Within GGA-PBEsol, a W substitutional on Mo (WMo) in Hg₂Mo₂O₇ (space group P2/c) (1 of 8 replaced) (remark: doubtful: the cell isn't fully relaxed) is found to have a substitutional energy of -0.78 eV.
A Pd substitutional on Ag (PdAg) (site 1 of 4) in Ag₄Cu₃Al (space group R3m) (1 of 16 replaced) was studied in GGA-PBEsol, where its substitutional energy equals -0.42 eV.
A Fe substitutional on In (FeIn) (site 1 of 3) in In₇Te₁₀ (space group R32) (1 of 14 replaced) was studied in vdW-DF2 (remark: doubtful: it includes the strain energy of another functional's geometry), where its substitutional energy equals 1.52 eV.
Within MACE-MPA-0 (machine-learned potential), a Ga substitutional on B (GaB) in YMn₂B₂ (space group I4/mmm) (1 of 10 replaced) is found to have a substitutional energy of 0.92 eV.
Cl substituting for S (next to 3 Sn) in HfSnS2Se2 (space group C2/m) (1 in 8) was studied in LAK (remark: doubtful: it includes the strain energy of another functional's geometry), where its substitutional energy equals -0.32 eV.
A Hg substitutional on Cd (HgCd) in ordered Cd₀.₂₅Zn₀.₇₅Se₀.₅Te₀.₅ (space group P3m1) (1 of 4 replaced) was studied in SevenNet-0 (machine-learned potential), where its substitutional energy equals 0.69 eV.
Within r²SCAN, a Se substitutional on Te (SeTe) (site 1 of 2) in Y₈GeAs₃Te₄ (space group R3̄m) (1 of 8 replaced) is found to have a substitutional energy of -0.69 eV.
B substituting for C (site 4 of 4) in Ti4Ta3NbC8 (space group P-1) (1 in 16) was studied in SOGGA11 (remark: doubtful: it includes the strain energy of another functional's geometry), where its substitutional energy equals 0.82 eV.
A Fe substitutional on Ni (FeNi) in Nb₃Ni (space group Pm3̄n) (1 of 8 replaced) was studied in r2SCAN+rVV10, where its substitutional energy equals 0.65 eV.
A Mo substitutional on Ta (MoTa) in Y₃TaO₇ (space group Cmcm) (1 of 4 replaced) was studied in GGA-PBEsol, where its substitutional energy equals 3.78 eV.
Te substituting for Br in CuAs7PS7Br (space group P21/c) (1 in 4) was studied in r2SCAN+D3(BJ), where its substitutional energy equals 2.27 eV.
A Sn substitutional on Ga (SnGa) in Sc₄RuCu₂Ga (space group R3̄m) (1 of 4 replaced) was studied in r²SCAN, where its substitutional energy equals 0.10 eV.
Within r²SCAN, a Mn substitutional on Mg (MnMg) (4-fold site) in beta′-Mg₉Si₅ (1 of 18 replaced) is found to have a substitutional energy of 0.16 eV.
A P substitutional on C (PC) (site 2 of 2) in Hf₅Ga₂C₃ (space group C2/m) (1 of 9 replaced) was studied in GGA-PBEsol, where its substitutional energy equals 0.57 eV.
A Pd substitutional on Ge (PdGe) in strontium orthogermanate (Sr₂GeO₄) (space group P2₁/c) (1 of 4 replaced) was studied in AM05 (remark: doubtful: it includes the strain energy of another functional's geometry), where its substitutional energy equals 6.50 eV.
Within r2SCAN+rVV10, a substitutional B impurity at the Zn site in PbZn$_3$S$_4$ (space group P-43m) (1 in every 12 substituted) is found to have a substitutional energy of 3.25 eV.